the gas-phase transition state leading from CH3CH2SH + Si(OCH3)(OSiH3)3 to Si(OH)(OSiH3)3 + CH3CH2SCH3 (singlet path; second reactant: a molecular model of a methoxy group; surface modeled: silica) was studied in ωB97X-D3(BJ), where its r_C–S (forming bond) equals 2.66 Å and its MBO(C···S) for the bond being formed equals 0.53.